Q: What does ωB97X-D3(BJ) give for the gas-phase abstraction Rh(EtCp)(CO)2 + NH2 → Rh(cyclo[C(CHCH3)CHCHCHCH])(CO)2 + NH3?
A: The entropy change from separated reactants to the transition state on the doublet potential energy surface at 298 K and 1 bar is -134.8 J/(mol K) and the ZPVE term in the enthalpy barrier for the doublet channel with respect to infinitely separated reactants is -3.2 kJ mol⁻¹.

Task: estimate the r2SCAN+rVV10 result for MoS2 (P63/mmc) (2H polytype, in tension along [10-10], other stresses relaxed).
Answer: gap between the layers (at 27.5% tensile strain) 3.026 Å and gap between the layers (at 30% tensile strain) 3.022 Å